Computed values

Calculations on CO2 on amorphous Al2O3 with 7.2 OH/nm² (non-dissociative adsorption, θ = 0.90 nm⁻²) with r2SCAN+rVV10 (remark: one small patch, and a learned potential made the glass; the surface is metastable, as it has a lower form; at best metastable, as a reacted form is lower in r2SCAN+rVV10) yield a surface distortion energy of 0.03 eV, a molecular deformation energy on adsorption of 0.00 eV, an interaction energy (E_int) of the distorted fragments, adsorbate and surface of -0.59 eV, a nonlocal vdW term of the adsorption energy of -0.20 eV, a ΔE_ZPE on adsorption of 0.02 eV and a largest harmonic wavenumber of the adsorbed species of 2404 cm^-1.